SiOCH model surface of methylated a-SiO₂ (2.8 Si-CH₃/nm², 1.4 OH/nm²), (ethylcyclopentadienyl)(pyrrolyl)ruthenium adsorbed on a full inhibitor layer of (dimethylamino)trimethylsilane (bound by SiMe3(NMe2) + H* → SiC3H9* + C2H7N; 0.7 per nm²), lateral cell area: 1.45 nm² | transition-state theory on ωB97M-V//r2SCAN+rVV10 (remark: not checked against measurements; one patch of a glass that a learned potential made; the slab may have a lower form; with estimated vibrations) | Arrhenius activation energy of molecular desorption (250 °C) 0.67 eV | log10 of the rate constant of molecular desorption in s⁻¹ (150 °C) 10.0 | log10 of the rate constant of molecular desorption in s⁻¹ (250 °C) 11.5 | log10 of the rate constant of molecular desorption in s⁻¹ (350 °C) 12.5
bare Ru(0001), tricarbonyl(2,3-dimethylbutadiene)ruthenium adsorbed on a full inhibitor layer of aniline (bound by aniline → C6H6N* + ½ H2; 1.9 per nm²), 1.57 nm² cell | transition-state theory on r2SCAN+rVV10 (remark: not checked against measurements; it binds more strongly between the inhibitors; with estimated vibrations) | Arrhenius activation energy of molecular desorption (250 °C) 0.77 eV | log10 of the prefactor of molecular desorption in s⁻¹ (250 °C) 18.4 | log10 of the rate constant of molecular desorption in s⁻¹ (150 °C) 9.2 | log10 of the rate constant of molecular desorption in s⁻¹ (250 °C) 11.0 | log10 of the rate constant of molecular desorption in s⁻¹ (350 °C) 12.2
amorphous Al₂O₃ with 7.2×10¹⁴ OH/cm², HfCl4 adsorbed on a full inhibitor layer of bis(dimethylamino)dimethylsilane (bound by SiMe2(NMe2)2 + H* → SiC4H12N* + C2H7N; 1.8 per nm²), less one molecule per cell,, lateral cell area: 1.11 nm² | transition-state theory on rev-vdW-DF2//r2SCAN+rVV10 (remark: not checked against measurements; one patch of a glass that a learned potential made; the slab has a lower form; with estimated vibrations) | Arrhenius activation energy of molecular desorption (250 °C) 2.17 eV | log10 of the rate constant of molecular desorption in s⁻¹ (150 °C) -8.9 | log10 of the rate constant of molecular desorption in s⁻¹ (250 °C) -3.9 | log10 of the rate constant of molecular desorption in s⁻¹ (350 °C) -0.5
amorphous HfO2 with 6.7 OH per nm², pyridine adsorbed, 1.19 nm² cell | transition-state theory on rev-vdW-DF2//r2SCAN+rVV10 (remark: not checked against measurements; one patch of a glass that a learned potential made) | Arrhenius activation energy of molecular desorption (250 °C) 1.06 eV | log10 of the rate constant of molecular desorption in s⁻¹ (150 °C) 4.3 | log10 of the rate constant of molecular desorption in s⁻¹ (250 °C) 6.8 | log10 of the rate constant of molecular desorption in s⁻¹ (350 °C) 8.4 | log10 of the rate constant of molecular desorption in s⁻¹ (450 °C) 9.6
bare (110) face of tungsten, bis(cyclopentadienyl)dimethylhafnium adsorbed on a full inhibitor layer of acetylacetone (enol) (bound by Hacac → C5H7O2* + ½ H2; 2.7 per nm²), less one molecule per cell,, lateral cell area: 1.48 nm² | transition-state theory on r2SCAN+rVV10 (remark: not checked against measurements; with estimated vibrations) | Arrhenius activation energy of molecular desorption (250 °C) 2.04 eV | log10 of the prefactor of molecular desorption in s⁻¹ (250 °C) 20.3 | log10 of the rate constant of molecular desorption in s⁻¹ (150 °C) -4.1 | log10 of the rate constant of molecular desorption in s⁻¹ (250 °C) 0.6 | log10 of the rate constant of molecular desorption in s⁻¹ (350 °C) 3.8
bare TiN(100) surface, butyl(dimethylamino)dimethylsilane adsorbed, lateral cell area: 1.16 nm² | transition-state theory on rev-vdW-DF2//r2SCAN+rVV10 (remark: not checked against measurements; crowded by its periodic images) | Arrhenius activation energy of molecular desorption (250 °C) 1.16 eV | log10 of the rate constant of molecular desorption in s⁻¹ (150 °C) 6.7 | log10 of the rate constant of molecular desorption in s⁻¹ (250 °C) 9.3 | log10 of the rate constant of molecular desorption in s⁻¹ (350 °C) 11.1 | log10 of the rate constant of molecular desorption in s⁻¹ (450 °C) 12.4
amorphous MoO3 with 4.1 OH per nm² (a model of molybdenum's native oxide), pyridine adsorbed, 1.46 nm² cell | transition-state theory on r2SCAN+rVV10 (remark: not checked against measurements; one patch of a glass that a learned potential made) | Arrhenius activation energy of molecular desorption (250 °C) 0.76 eV | log10 of the prefactor of molecular desorption in s⁻¹ (250 °C) 17.5 | log10 of the rate constant of molecular desorption in s⁻¹ (150 °C) 8.3 | log10 of the rate constant of molecular desorption in s⁻¹ (250 °C) 10.1 | log10 of the rate constant of molecular desorption in s⁻¹ (350 °C) 11.3 | log10 of the rate constant of molecular desorption in s⁻¹ (450 °C) 12.1
amorphous TiO₂ with 4.1×10¹⁴ OH/cm², 3-hexyne adsorbed, lateral cell area: 1.46 nm² | transition-state theory on optB88-vdW//r2SCAN+rVV10 (remark: not checked against measurements; one patch of a glass that a learned potential made) | Arrhenius activation energy of molecular desorption (250 °C) 0.97 eV | log10 of the rate constant of molecular desorption in s⁻¹ (150 °C) 5.4 | log10 of the rate constant of molecular desorption in s⁻¹ (250 °C) 7.6 | log10 of the rate constant of molecular desorption in s⁻¹ (350 °C) 9.1 | log10 of the rate constant of molecular desorption in s⁻¹ (450 °C) 10.1